First-principles data

BiCoTeO6 in P-31c; r²SCAN+U; effective mass of electrons: 1.30 m₀
BiCm3O3 in C2/m; r²SCAN; effective mass of electrons: 0.30 m₀
CsBe2SbCl8 in R-3; r²SCAN+rVV10; effective mass of electrons: 4.60 m₀
Sr3SnBr4F4 in P4mm; r²SCAN; effective mass of electrons: 0.81 m₀